Computed values

Calculations on TaTi7Si8 (Pmmm) with vdW-DF2 yield an enthalpy of formation of -0.22 eV/atom.
Calculations on Zn<sub>6</sub>PbS<sub>7</sub> (No. 160) with PBE yield an enthalpy of formation of -0.71 eV/atom.
Calculations on Sn<sub>2</sub>Ag<sub>2</sub>Ni<sub>3</sub>Au (No. 25) with PBE yield an enthalpy of formation of -0.02 eV/atom.
With revPBE+D3, we obtain for ZnMgO<sub>2</sub> (No. 31) (uniaxial strain ∥ [010]: -3%) an energy difference ΔE with respect to the unstrained lattice of 2.939 meV per atom and a stress along the uniaxial loading direction (positive for tension) of -2.485 GPa.
Calculations on Bi<sub>2</sub>Ba<sub>2</sub>Te<sub>5</sub> (No. 164) with rVV10 (remark: without LO-TO splitting) yield a maximum zone-center phonon frequency (no LO-TO splitting) of 103 cm-1.
With r²SCAN, we obtain for SnCsBrI<sub>2</sub> perovskite (No. 123) (+1.5% biaxial strain parallel to (001)) a mean atomic volume of 46.8 Å^3/atom.
With PBE, we obtain for TiZrBa<sub>2</sub>O<sub>6</sub> (No. 25) a lattice parameter along the a axis of 4.148 Å, a lattice parameter b of 8.197 Å, a unit-cell parameter c of 4.229 Å, a crystallographic density D<sub>x</sub> of 5.888 g cm⁻³, a ⟨d<sub>NN</sub>⟩ of 2.158 Å and a shortest bond length from O to its first coordination sphere of 1.815 Å.
Calculations on Mn<sub>2</sub>Ca<sub>2</sub>O<sub>5</sub> (No. 55) with PBEsol (remark: not the ground state) yield a total magnetic moment per atom of 0.89 μB/atom.
With PBE, we obtain for InGa7P5As3 (Cm) (+2% uniaxial strain along [010]) a directionally averaged hole effective mass (harmonic mean) of 0.127 m_e, an energy difference ΔE with respect to the unstrained lattice of 2.960 meV per atom and a stress along the uniaxial loading direction (positive for tension) of 2.150 GPa.
Calculations on Al<sub>2</sub>In<sub>3</sub>NSb<sub>4</sub> (No. 160) with PET-OMat-S (machine-learned potential) yield a K<sub>0</sub> of 44 GPa.
Calculations on TiPbSr<sub>2</sub>O<sub>6</sub> (No. 99) (uniaxial strain ∥ [100]: +0.5%) with PBEsol yield a directionally averaged hole effective mass (harmonic mean) of 1.422 m_e.
Calculations on SnPb<sub>2</sub>Se<sub>3</sub> (No. 164) with SevenNet-0 (machine-learned potential) yield a G<sub>VRH</sub> of 18.41 GPa, an aggregate Young's modulus Y (VRH) of 48.22 GPa, an elastic stiffness coefficient c<sub>11</sub> of 66.71 GPa, an elastic stiffness coefficient c<sub>12</sub> of 25.26 GPa, an elastic stiffness coefficient c<sub>13</sub> of 35.67 GPa and an elastic stiffness coefficient c<sub>33</sub> of 53.56 GPa.